DFT results

An O atom (bonded to 2 Ga and 1 Zn; 3.20 Å from the defect) at an O vacancy holding one H (charge +1; as H on metal; the missing O was bonded to 1 In, 1 Ga and 2 Zn; nearest metals Ga at 1.9 Å, Zn at 2.0 Å, In at 2.3 Å, Zn at 2.6 Å and Ga at 3.5 Å) in a-InGaZnO4 at a low density of 5.53 g/cm³ was studied in r²SCAN (remark: not checked against measurements; a learned potential made the glass; without the cell's charged background, about 0.2 eV higher per unit of positive charge; with the core hole its sign may differ), where its initial-state O 1s core-level shift (CLS) from the mean O binding energy in the defect-free film equals 0.28 eV and its O 1s binding energy shift without final-state effects, relative to the same atom in the absence of the defect equals 0.16 eV.